When Mg2MnN2 [C2/m] is calculated with r²SCAN, the magnetic moment is 0.0 μB/atom.
We ran r²SCAN on NiU [P6₃/mmc] (remark: the magnetic order is undecided) and found that its magnetic moment is 0.4 μB/atom.
When HNi₃O₄ [C2/m] is calculated with r²SCAN+U, the magnetic moment is 0.1 μB/atom.
When Eu2GeS4 [P21] is calculated with PBE, the magnetic moment is 2.0 μB/atom.
We ran r²SCAN on Pt₃Th₇ [P6₃mc] and found that its magnetic moment is 0.0 μB/atom.
We ran r²SCAN on Ruddlesden–Popper O₇Sr₃V₂ and found that its magnetic moment is 0.2 μB/atom.
We ran r²SCAN+rVV10 on AgCl₆Cs₂V [P3̄m1] (remark: the magnetic order is undecided) and found that its magnetic moment is 0.2 μB/atom.
When O₅PRu [C2/c] is calculated with PBE, the magnetic moment is 0.0 μB/atom.
We ran r²SCAN on lanarkite-type O₅Pb₂Se and found that its magnetic moment is 0.0 μB/atom.
When Br₃Li₄S₂Sb [C2/m] is calculated with r²SCAN+D4, the magnetic moment is 0.0 μB/atom.
We ran HSE06 on Na2CO3 [C2/m] and found that its magnetic moment is 0.0 μB/atom.
When Ag2TiO3 [Imm2] is calculated with r²SCAN+rVV10, the magnetic moment is 0.0 μB/atom.